Simulation summary

Q: What does TPSS give for hexagonal vanadium(II) selenide (VSe) in P6$_{3}$/mmc ((0001) plane strained biaxially by -2.4%) (remark: not the ground state)?
A: The magnetic moment is 1.34 μB/atom.

Q: What does r²SCAN+rVV10 give for hexagonal VTiB$_{4}$ in P6/mmm (superlattice with 1/1 periodicity)?
A: The near-Fermi-level density of states (DOS, window half-width ≈ 0.4 eV) is 0.307 states/eV per atom.